{"formula": "amorphous In-Ga-Zn-O (In:Ga:Zn = 1:2:1)", "case": "O atom (bonded to 2 In and 1 Zn at 1.92 to 2.10 Å), undefected host, quenched structure no. 4", "xc": "LAK on r2SCAN geometries", "remark": "such values missed their lab check; a learned potential made the glass", "electric quadrupole coupling constant C_Q of the O-17 nucleus [MHz]": 5.13}
{"formula": "beta-Si3N4", "sg": "P63/m", "case": "C on N's site next to a vacancy of N, charge -1, spin 1/2, on the N site with 3 Si at a mean 1.73 Å and the N site with 3 Si at a mean 1.74 Å, about Cs symmetry, nucleus: Si with 3 N at 1.75 to 1.77 Å, with the most spin", "xc": "HSE", "spin-up minus spin-down electron count in the atom's Voronoi cell [electrons]": 0.429, "net s-electron spin within the atom's projector augmented-wave sphere [electrons]": 0.093, "p contribution to the site's PAW-sphere spin magnetisation [electrons]": 0.136, "d contribution to the site's PAW-sphere spin magnetisation [electrons]": 0.008}
{"formula": "rhombohedral GeTe", "sg": "R3m, No. 160", "case": "polar rhombohedral structure", "xc": "r²SCAN", "cell length a [Å]": 4.190, "c-axis lattice parameter [Å]": 11.051}
{"formula": "interstitial H in amorphous In-Ga-Zn oxide (In:Ga:Zn = 1:3:2)", "case": "168-atom sample no. 6", "xc": "HISS + transition-state theory with r2SCAN prefactors", "remark": "a learned potential made the glass; the activation energy is too high, to judge by measurements", "log₁₀(D / cm² s⁻¹) in charge state +1 at 100 °C": -16.5, "log₁₀(D / cm² s⁻¹) in charge state +1 at 200 °C": -13.1, "log₁₀(D / cm² s⁻¹) in charge state +1 at 300 °C": -11.0, "log₁₀(D / cm² s⁻¹) in charge state +1 at 400 °C": -9.6}